rhombohedral FeGa3O6 [R3] was studied in PET-OMat-S (machine-learned potential), where its formation energy referenced to the R-3c phases of Fe2O3 and Ga2O3 equals -5.078 meV atom⁻¹.